Computed values

When Sn4C3Ge (P3m1) is calculated with PBE, the volume is 19.3 Å³/atom.